an N vacancy near the interface of Si3N4 on the polar faces of GaN (3.7 Å into the amorphous Si3N4 from interface 1, the Ga face, (0001), of GaN against Si3N4, at a site bonded to 3 Si) was studied in DFT-HSE06 (remark: one site in one model; shallow levels aren't counted; a nearby site is lower; a lower state of another sort isn't counted; the defect moves or rebonds away from this site; includes a wider rearrangement of the stack; probably a metastable form), where its stable charge with the Fermi level at the VBM of GaN equals 3 e.